First-principles data

## tetragonal Sr2Ca2Bi2S (I4/mmm, #139), uniaxial [001] strain of -3%
DFT-PBEsol results
strain energy: 8.292 meV atom⁻¹
axial stress under uniaxial loading (tensile positive): -2.791 GPa

## Ga2CS (I-42d), -3.6% biaxial strain in the (100) plane
DFT-r2SCAN results
strain energy: 26.66 meV atom⁻¹
half-trace of the in-plane stress tensor (compression negative): -7.885 GPa

## cubic AgSn2 (Fm-3m, #225), under biaxial strain of -0.8% in the (111) plane
HSEsol results
strain energy: 0.303 meV atom⁻¹
half-trace of the in-plane stress tensor (compression negative): -0.190 GPa

## A15 Nb3Si (Pm-3n), +1% uniaxial strain along [110], other dimensions held
PET-MAD-S 1.6 (machine-learned potential) results
strain energy: 1.136 meV atom⁻¹
axial stress under uniaxial loading (tensile positive): 2.154 GPa

## hexagonal Mg3N2 (P63/mmc, #194), under biaxial strain of +3% in the (0001) plane
SCAN+rVV10 results
strain energy: 19.09 meV atom⁻¹
half-trace of the in-plane stress tensor (compression negative): 7.898 GPa

## Pb3CdS2Se2 (R3m), +1.2% shear strain between [11-20] and [1-100]
SG4 results
strain energy: 0.263 meV atom⁻¹
shearing stress: 0.280 GPa

## chalcopyrite CdGeP2 (I-42d), -0.5% uniaxial strain along [001]
DFT-PBEsol results
strain energy: 0.101 meV atom⁻¹
axial stress under uniaxial loading (tensile positive): -0.289 GPa

## tetragonal RbKCaH4 (I4mm, #107), under +5.4% shear between [001] and [100]
DFT-r2SCAN results
strain energy: 2.168 meV atom⁻¹
shearing stress: 0.630 GPa

## hcp Mg (P63/mmc, #194), uniaxial [11-20] strain of -1.2%
EAM (force field) results
strain energy: 0.586 meV atom⁻¹
axial stress under uniaxial loading (tensile positive): -0.680 GPa

## hexagonal Ba2SrCl6 (P-62m, #189), under +3% shear between [1-100] and [0001]
DFT-r2SCAN results
strain energy: 1.606 meV atom⁻¹
shearing stress: 0.614 GPa

## monoclinic Ga3TeSe2 (Cm, #8), under biaxial strain of +0.5% in the (001) plane
r2SCAN+D3(BJ) results
strain energy: 0.267 meV atom⁻¹
half-trace of the in-plane stress tensor (compression negative): 0.318 GPa

## MgTlBiCl6 (P312), -2.4% biaxial strain in the (11-20) plane
r2SCAN+rVV10+SOC results
strain energy: 1.807 meV atom⁻¹
half-trace of the in-plane stress tensor (compression negative): -0.395 GPa

## tetragonal Mg3BN3 (P4/mmm, #123), ε = +2% along [001], all other strain components zero
DFT-r2SCAN results
strain energy: 3.523 meV atom⁻¹
axial stress under uniaxial loading (tensile positive): 5.509 GPa

## monoclinic N (C2/c, #15), uniaxial [001] strain of +2%
rev-vdW-DF2 results
strain energy: 0.356 meV atom⁻¹
axial stress under uniaxial loading (tensile positive): -0.044 GPa

## tetragonal HfSiO4 (I41/amd, #141), under +4.5% shear between [110] and [001]
DFT-PBEsol results
strain energy: 7.566 meV atom⁻¹
shearing stress: 5.042 GPa

## delafossite AgAlO2 (R-3m, #166), +2.4% (10-10) biaxial strain, out-of-plane dimension fixed
TM results
strain energy: 16.61 meV atom⁻¹
half-trace of the in-plane stress tensor (compression negative): 9.772 GPa

## B-type Y2O3, under +3.38% shear between [100] and [010]
SOGGA results
strain energy: 4.644 meV atom⁻¹
shearing stress: 3.283 GPa

## rhombohedral CdAl4As4S (R3m, #160), under biaxial strain of -1% in the (10-10) plane
DFT-r2SCAN results
strain energy: 2.114 meV atom⁻¹
half-trace of the in-plane stress tensor (compression negative): -1.469 GPa

## trigonal InAl5As3P3 (P3m1, #156), under biaxial strain of -1% in the (0001) plane
DFT-r2SCAN results
strain energy: 2.501 meV atom⁻¹
half-trace of the in-plane stress tensor (compression negative): -1.804 GPa

## tetragonal ordered Ge0.25Si0.75 (P-4m2, #115), under +1.5% shear between [100] and [001]
OFR2 results
strain energy: 1.062 meV atom⁻¹
shearing stress: 1.134 GPa

## wurtzite-derived Mg2SbN3, uniaxial [001] strain of -0.8%
DFT-r2SCAN results
strain energy: 0.453 meV atom⁻¹
axial stress under uniaxial loading (tensile positive): -1.215 GPa

## monoclinic Al2Se3 (Cc, #9), under biaxial strain of +1% in the (001) plane
DFT-r2SCAN results
strain energy: 1.001 meV atom⁻¹
half-trace of the in-plane stress tensor (compression negative): 0.614 GPa

## tetragonal TaPd2Ni (P4/mmm, #123), under biaxial strain of -1.2% in the (001) plane
EAM (force field) results
remark: doubtful: it relaxed to a cell whose proportions differ from the given one's by over 8%
strain energy: 4.221 meV atom⁻¹
half-trace of the in-plane stress tensor (compression negative): -3.963 GPa

## LiNbO3-type ZnSnO3, ε = +4.5% along [1-100], all other strain components zero
PET-MAD-S 1.6 (machine-learned potential) results
strain energy: 21.47 meV atom⁻¹
axial stress under uniaxial loading (tensile positive): 13.03 GPa